crystal & symmetry & case & functional & remark & result & lab value \\
\hline
SrVAsO6 & P312 & - & LDA & doubtful & reciprocal of the direction-averaged inverse hole effective mass 5.184 mₑ & - \\
ZrSn3S7Te & P3m1 & +1.6% uniaxial strain along [1-100] & LDA & - & electronic density of states near the Fermi level (within about 0.4 eV) 0.169 states/eV per atom & - \\
AgY4Mg3 & P4/mmm & -1% (110) biaxial strain & HSE06 & - & electronic density of states near the Fermi level (within about 0.2 eV) 0.689 states/eV per atom & - \\
Sr3SiS & Pm-3m & - & CAM-B3LYP & - & calculated band gap Eg 2.57 eV & - \\
SnCdPb2Se4 & R-3m & - & r2SCAN+SOC & doubtful: the gap is so narrow that the bands may be inverted & reciprocal of the direction-averaged inverse hole effective mass 0.165 mₑ & - \\
ordered PtSi0.25Ge0.75 & Pm & - & MACE-MPA-0 (machine-learned potential) & - & Hill shear modulus 48.21 GPa; E_VRH 131.1 GPa; Poisson's ratio from the Hill-averaged bulk and shear moduli 0.359; isotropic aggregate VP 4.107 km/s; transverse elastic wave velocity in the polycrystal 1.924 km/s; elastic Debye temperature θD 254.0 K & - \\
CrVZrN3 & P3m1 & - & LDA & - & element-resolved orbital moment for the most magnetic element -0.021 μB; Poisson's ratio from the Hill-averaged bulk and shear moduli 0.271; isotropic aggregate VP 8.556 km/s; transverse elastic wave velocity in the polycrystal 4.795 km/s; elastic Debye temperature θD 756.5 K & - \\
Zr3GeO8 & I-42m & at 4.5 gigapascals & TASK & - & me* 1.30 mₑ & - \\
ZnNi4U & F-43m & +0.8% (001) biaxial strain & HSE06 & - & electronic density of states near the Fermi level (within about 0.2 eV) 0.608 states/eV per atom & - \\
ordered Sn0.75Ge0.25SSe & P2/m & - & r2SCAN+D3(BJ) & doubtful & me* 0.49 mₑ & - \\
Li2SiS3 & Cmc2_1 & - & PBEsol & - & formation energy -1.08 eV/atom & - \\
Ti2NbSb & Ama2 & - & r2SCAN & - & length of lattice vector a 5.237 Å; unit-cell parameter b 7.317 Å; lattice constant c 7.469 Å; volumetric mass density 7.204 g cm⁻³; mean distance to the closest neighbouring atom 2.682 Å; shortest Ti nearest-neighbour distance 2.606 Å & - \\
GeSb2Se4 & I-4m2 & - & PBEsol & - & lowest q = 0 optical phonon frequency ν_opt (minus sign if imaginary) -107.8 cm⁻¹ & - \\
WRu4NiAl2 & R-3m & -2.4% biaxial strain in the (10-10) plane & r2SCAN & - & electronic density of states near the Fermi level (within about 0.2 eV) 0.637 states/eV per atom; half-trace of the in-plane stress tensor (compression negative) -12.44 GPa & - \\
BaSr3O3 & Imm2 & +1% biaxial strain in the (001) plane & r2SCAN & - & me* 0.32 mₑ & - \\
CuMg3O4 & Cmmm & - & PBEsol & - & lowest q = 0 optical phonon frequency ν_opt (minus sign if imaginary) 136.3 cm⁻¹ & - \\
NiOsSc2 & P4/mmm & - & LDA & - & V/N 15.3 Å³ per atom & - \\
Cu2Cs3I & P4/mmm & - & MACE-MPA-0+D3(BJ) (machine-learned potential) & without LO-TO splitting & maximum zone-center phonon frequency (no LO-TO splitting) 110 cm⁻¹ & - \\
AlGaMgSe2TeS & P1 & - & r2SCAN & doubtful: it includes the strain energy of another functional's geometry & formation energy -0.98 eV/atom & - \\
PdNb2 & Fmmm & - & PET-OMat-S (machine-learned potential) & - & Hill shear modulus 54.57 GPa; E_VRH 147.9 GPa; Poisson's ratio from the Hill-averaged bulk and shear moduli 0.355; isotropic aggregate VP 5.078 km/s; transverse elastic wave velocity in the polycrystal 2.406 km/s; elastic Debye temperature θD 312.5 K & - \\
Ni5Sc & P6/mmm & - & r2SCAN+rVV10 & - & magnetization M 0.31 μ_B/atom & - \\
IrMnSrAs2 & F222 & - & SevenNet-l3i5 (machine-learned potential) & - & V/N 20.2 Å³ per atom & - \\
Tl2NiNaF6 & I4/mmm & keeping the NaPdTl2F6 lattice & HSE06 & - & magnetization M 0.10 μ_B/atom & - \\
tungsten & - & -0.5% [110] uniaxial strain & r2SCAN & - & volumetric mass density 19.16 g cm⁻³; mean distance to the closest neighbouring atom 2.740 Å; shortest W nearest-neighbour distance 2.740 Å; longest W bond length in the first coordination shell 2.751 Å; mean transverse strain ε_trans 0.134 % & unstrained W (Im-3m): density = 19.3 g/cm³ (bulk) \\